{"formula": "ordered LuSe₀.₇₅S₀.₂₅", "sg": "Pm3̄m", "case": "neutral vacancy on the Lu sublattice (VLu) (next to 2 S and 4 Se), 32-atom supercell, referenced to the pure elements", "xc": "PET-OMat-S (machine-learned potential)", "defect formation energy [eV]": -0.30}